First-principles data

Within r²SCAN, Li₃Tm₃ZrSe₈ (space group R3̄m, No. 166) is found to have a volume per atom of 23.6 Å3/atom.

Fr₃Ag₂Br₇ (space group I4/mmm, No. 139) was studied in r2SCAN+rVV10, where its volume per atom equals 34.8 Å3/atom.

Ba₃OsN₃ (space group P6₃/m, No. 176) was studied in r²SCAN, where its volume per atom equals 23.2 Å3/atom.

Within r²SCAN, FeIr₂ (space group C2/m, No. 12) is found to have a volume per atom of 13.6 Å3/atom.

HfIrAl (space group Pnma, No. 62) was studied in r²SCAN, where its volume per atom equals 17.0 Å3/atom.

Y3Ni8Ga (space group R3m) was studied in r²SCAN, where its volume per atom equals 14.3 Å3/atom.

Within r²SCAN, Ni₂PdPt₈ (space group C2/m, No. 12) is found to have a volume per atom of 14.6 Å3/atom.

ScPdAg (space group Cmcm, No. 63) was studied in r²SCAN, where its volume per atom equals 17.6 Å3/atom.

V5Ga5Al2 (space group C2/m) was studied in r²SCAN, where its volume per atom equals 14.6 Å3/atom.

Within r²SCAN, Sr₈Sc (space group I4/mmm, No. 139) is found to have a volume per atom of 52.1 Å3/atom.

Within r²SCAN, BaMg₂MnH₈ (space group P3̄m1, No. 164) is found to have a volume per atom of 10.6 Å3/atom.

Within r2SCAN+rVV10, Ba3NbAs4 (space group Pnma) is found to have a volume per atom of 31.2 Å3/atom.

Y₂Cu₄GaSi₃ (space group P4̄m2, No. 115) was studied in r²SCAN, where its volume per atom equals 15.8 Å3/atom.

K₂PmTbO₄ (space group P2/m, No. 10) was studied in r²SCAN, where its volume per atom equals 16.8 Å3/atom.

Within r²SCAN, AcSbF₈ (space group P2₁/m, No. 11) is found to have a volume per atom of 16.4 Å3/atom.

Within r2SCAN+U, KMnGeF₅ (space group C2/c, No. 15) is found to have a volume per atom of 16.9 Å3/atom.

Within r²SCAN, Pd₂Te₃ (space group R3̄, No. 148) is found to have a volume per atom of 24.6 Å3/atom.

C₁₄H₁₂Cl₂Te₂ (space group C2/c, No. 15) was studied in r2SCAN+rVV10, where its volume per atom equals 12.1 Å3/atom.

Within r2SCAN+rVV10, Ba₂BiBr (space group R3̄m, No. 166) is found to have a volume per atom of 42.3 Å3/atom.

Mg₅InGa₄ (space group P4/mmm, No. 123) was studied in r²SCAN, where its volume per atom equals 19.5 Å3/atom.

Within r2SCAN+U, Li₄FeSi₂O₇ (space group Cc, No. 9) is found to have a volume per atom of 10.1 Å3/atom.

Within r²SCAN, Pd₇ZnSb₂Te₂ (space group I4/mmm, No. 139) is found to have a volume per atom of 20.0 Å3/atom.

Co₂MnTe₃ (space group P2₁/m, No. 11) was studied in r2SCAN+rVV10, where its volume per atom equals 22.8 Å3/atom.

Ba₂Be₂UO₆ (space group R3̄m, No. 166) was studied in r2SCAN+U, where its volume per atom equals 14.7 Å3/atom.